Calculations on Sn2ZrTiO6 in Pmm2 with GGA-PBEsol yield a lowest optical-branch frequency at the BZ center (negative for an imaginary mode) of -64.26 cm⁻¹. With GGA-PBE, we obtain for Cd2SeTe in R3m a lowest optical-branch frequency at the BZ center (negative for an imaginary mode) of 31.37 cm⁻¹. With rev-vdW-DF2, we obtain for BAs in P63/mmc (ε_biax = -3% in the (0001) plane) a lowest optical-branch frequency at the BZ center (negative for an imaginary mode) of -60.85 cm⁻¹. Calculations on Na4IrO4 in I4/m (at 10 GPa) with PET-OMAD-S (machine-learned potential) yield a lowest optical-branch frequency at the BZ center (negative for an imaginary mode) of 172.6 cm⁻¹. With EAM (force field), we obtain for Fe3CoPt4 in C2/m a lowest optical-branch frequency at the BZ center (negative for an imaginary mode) of 49.78 cm⁻¹. Calculations on WSeTe in P-6m2 with PBE+D3(BJ) yield a lowest optical-branch frequency at the BZ center (negative for an imaginary mode) of 27.35 cm⁻¹. With GGA-PBE, we obtain for calcite-type CoCO3 (uniaxially strained by +3% along [0001], zero transverse strain) a lowest optical-branch frequency at the BZ center (negative for an imaginary mode) of 152.0 cm⁻¹. With GFN1-xTB (tight binding), we obtain for In2PAs in P3m1 a lowest optical-branch frequency at the BZ center (negative for an imaginary mode) of 30.99 cm⁻¹. With GGA-PBE, we obtain for ScYAl2O6 in Imm2 a lowest optical-branch frequency at the BZ center (negative for an imaginary mode) of -74.70 cm⁻¹. Calculations on Ag2CoSn in Fm-3m with MACE-MPA-0 (machine-learned potential) yield a lowest optical-branch frequency at the BZ center (negative for an imaginary mode) of 96.28 cm⁻¹. With PET-OMat-S (machine-learned potential), we obtain for LiMgPdHg in F-43m a lowest optical-branch frequency at the BZ center (negative for an imaginary mode) of 112.3 cm⁻¹. Calculations on fluorite-type CoSi2 in Fm-3m (-0.75% biaxial strain in the (001) plane) with GFN1-xTB (tight binding) yield a lowest optical-branch frequency at the BZ center (negative for an imaginary mode) of 297.3 cm⁻¹. Calculations on NbP in P-6m2 with vdW-DF-C09 yield a lowest optical-branch frequency at the BZ center (negative for an imaginary mode) of 341.6 cm⁻¹. Calculations on SrAl4 in I4/mmm (+3% [001] uniaxial strain) with PET-MAD-S 1.6 (machine-learned potential) yield a lowest optical-branch frequency at the BZ center (negative for an imaginary mode) of 103.0 cm⁻¹. Calculations on Ge3P4 in P63/m with PET-MAD-S 1.6 (machine-learned potential) yield a lowest optical-branch frequency at the BZ center (negative for an imaginary mode) of -125.0 cm⁻¹. Calculations on HfSSe in P3m1 (ε_biax = -1.2% in the (0001) plane) with MACE-MPA-0+D3(BJ) (machine-learned potential) yield a lowest optical-branch frequency at the BZ center (negative for an imaginary mode) of 130.8 cm⁻¹. Calculations on Mg2CdZnO4 in P4mm (uniaxially strained by +1.6% along [110], zero transverse strain) with MACE-MPA-0 (machine-learned potential) yield a lowest optical-branch frequency at the BZ center (negative for an imaginary mode) of 79.29 cm⁻¹. Calculations on Ba2NbTiO6 in P4/mmm (under +2.25% shear between [100] and [001]) with GGA-PBEsol yield a lowest optical-branch frequency at the BZ center (negative for an imaginary mode) of 95.79 cm⁻¹. Calculations on rock-salt ZrN in Fm-3m (+1.5% uniaxial strain along [001]) with GGA-PBEsol yield a lowest optical-branch frequency at the BZ center (negative for an imaginary mode) of 460.4 cm⁻¹. Calculations on Cs2RbF3 in I4/mmm with GGA-PBE yield a lowest optical-branch frequency at the BZ center (negative for an imaginary mode) of 37.58 cm⁻¹ and a mean electronic dielectric constant ε∞ of 2.223. Calculations on 2H-TaS2 in P63/mmc with PBE+D3(BJ) yield a lowest optical-branch frequency at the BZ center (negative for an imaginary mode) of 31.53 cm⁻¹. With GGA-PBEsol, we obtain for PtPdSi2 in P21/m (ε_biax = -3% in the (010) plane) a lowest optical-branch frequency at the BZ center (negative for an imaginary mode) of 57.33 cm⁻¹. With GGA-PBEsol, we obtain for MoSn2 in P6222 (ε_biax = +0.8% in the (0001) plane) a lowest optical-branch frequency at the BZ center (negative for an imaginary mode) of 83.53 cm⁻¹. With MACE-MPA-0 (machine-learned potential), we obtain for Sr2BiTaO6 in I4/m a lowest optical-branch frequency at the BZ center (negative for an imaginary mode) of -114.5 cm⁻¹.